Simulation summary

According to PBE0-D3(BJ), gaseous Sb(nPr)3 has a Sb-C bond length (central atom to ligand) of 2.172 Å, an intrinsic atomic orbital partial charge on the central antimony of 0.68 e and a QTAIM charge on the central Sb of 1.02 e.
According to PBE0-D3(BJ), gaseous Sb(vinyl)Cl2 has a Sb-C bond length (central atom to ligand) of 2.118 Å, a Sb-Cl bond length (central atom to ligand) of 2.350 Å, an intrinsic atomic orbital partial charge on the central antimony of 0.98 e and a QTAIM charge on the central Sb of 1.46 e.
According to ωB97X-D3(BJ), gaseous Sb(CF3)⁺ (doublet, cation of: (trifluoromethyl)antimony) has an internuclear separation R(Sb–C) of 2.150 Å.
At the ωB97X-D3(BJ) level, gaseous Sb(vinyl)2 (name: divinylantimony) shows a central atom–ligand distance d(Sb–C) of 2.105 Å and an angle C-Sb-C of 95 °.